compound	space group	case	functional	remark	result
InAu2SnBi	C2/m, monoclinic	-	r2SCAN+rVV10	doubtful: it includes the strain energy of another functional's geometry	formation energy -0.10 eV/atom
NiAuBi3	P2_1/m, monoclinic	-	r2SCAN	-	lattice constant a 7.761 Å; lattice constant b 4.068 Å; lattice constant c 8.004 Å; density 11.72 g/cm³; mean distance to the nearest neighbour 2.740 Å; β of the conventional cell 98.21 °
La3Al4Ge2	C2/m	(010) surface, 8.6 Å film	PBEsol	-	surface energy 1.25 J/m2
wolframite-type ScNbO4	P2/c	Er substituting for Sc, 1 in 4	r2SCAN	-	net spin moment of the cell 3 μB; largest spin moment on one atom 2.944 μB
RbCl2F(110)	P4/mmm, tetragonal	t_film = 16.8 Å	r2SCAN	-	surface energy 0.11 J/m2
KO3I(100)	P2_1/m, monoclinic	t_film = 8.3 Å	WC	doubtful: it includes the strain energy of another functional's geometry	surface energy 0.25 J/m2
AuInSn	P4_2/mmc, tetragonal	-	optB88-vdW	-	density of states within about 0.4 eV of the Fermi level 0.371 states/eV per atom
SrTe2(100)	I4/mcm, tetragonal	t_film = 6.9 Å	N12-SX	-	calculated band gap 2.07 eV